- regular Si-O bond adjacent to the SiO₂/Si(001) interface, 0.5 Å into the Si from interface 1, total charge 0, reaction: Si-O + H2O → Si-OH + H-O: HISS + transition-state theory with a kT/h prefactor (remark: one path at one site in one model; not checked against measurements) lg(kf/s⁻¹), ZPE-corrected, at 125 °C -7.2, lg(kf/s⁻¹), ZPE-corrected, at 400 °C 1.3, common logarithm of the zero-point-corrected back-reaction rate in s⁻¹ at 125 °C 3.7, common logarithm of the zero-point-corrected back-reaction rate in s⁻¹ at 400 °C 7.7
- unsaturated bond on Si coordinated by two Si atoms and one O atom close to where the HfO₂/SiO₂ film meets the Si(001) surface (model 2), 0.5 Å into the Si from interface 1, the upper (001) face of Si against SiO2, total charge 0, reaction: Si• + HCl → Si-Cl + H: r²SCAN + transition-state theory with a kT/h prefactor (remark: one path at one site in one model; not checked against measurements) lg(kf/s⁻¹), ZPE-corrected, at 125 °C 8.1, lg(kf/s⁻¹), ZPE-corrected, at 400 °C 10.3, common logarithm of the zero-point-corrected back-reaction rate in s⁻¹ at 125 °C 7.5, common logarithm of the zero-point-corrected back-reaction rate in s⁻¹ at 400 °C 10.0
- Si_2O≡Si dangling bond near the Si(001)/HfO₂ interface, 0.4 Å into the Si from interface 1, the upper (001) face of Si against HfO2, total charge 0, reaction: Si-H → H in one of that atom's back bonds: RPBE + transition-state theory with a kT/h prefactor (remark: one path at one site in one model; the same calculation in HSE06 missed its lab check) lg(kf/s⁻¹), ZPE-corrected, at 125 °C -7.9, lg(kf/s⁻¹), ZPE-corrected, at 400 °C 0.8
- oxygen vacancy near the HfO₂/GaN(0001) interface, 2.5 Å into the amorphous HfO2 from interface 1, the Ga face, (0001), of GaN against HfO2, total charge +1, reaction: H in the O vacancy → the vacancy + H on a nearby anion: r²SCAN + transition-state theory with a kT/h prefactor (remark: one path at one site in one model; not checked against measurements) lg(kf/s⁻¹), ZPE-corrected, at 125 °C -16.0, lg(kf/s⁻¹), ZPE-corrected, at 400 °C -4.0
- Ga DB backed by three N atoms near the interface of Si₃N₄ with the polar faces of Al₀.₂₅Ga₀.₇₅N, 0.6 Å into the Al0.25Ga0.75N from interface 1, the metal face, (0001), of Al0.25Ga0.75N against Si3N4, total charge 0, reaction: Ga-H → bare Ga + H on a nearby anion: r²SCAN + transition-state theory with a kT/h prefactor (remark: one path at one site in one model; a route with other bond changes is lower; not checked against measurements) lg(kf/s⁻¹), ZPE-corrected, at 125 °C -18.9, lg(kf/s⁻¹), ZPE-corrected, at 400 °C -5.7
- near-interface O vacancy in GeO₂/Ge(001), 1.9 Å into the amorphous GeO2 from interface 1, total charge 0, reaction: Ge-Ge + HF → Ge-F + H-Ge: r²SCAN + transition-state theory with a kT/h prefactor (remark: one path at one site in one model; an end point may not be fully relaxed; not checked against measurements) lg(kf/s⁻¹), ZPE-corrected, at 125 °C -7.4, lg(kf/s⁻¹), ZPE-corrected, at 400 °C 1.1
- a Si dangling bond (backed by one Ge, one O and one Si) near the interface of SiO2 on Si0.5Ge0.5(001) strained to Si, 0.7 Å into the Si0.5Ge0.5 from interface 2, total charge 0, reaction: Si-H + H′2 → Si-H′ + HH′: HSE06 + transition-state theory with a kT/h prefactor (remark: one path at one site in one model; the reactants have a lower arrangement; this method missed its lab check) lg(kf/s⁻¹), ZPE-corrected, at 125 °C -6.2, lg(kf/s⁻¹), ZPE-corrected, at 400 °C 1.9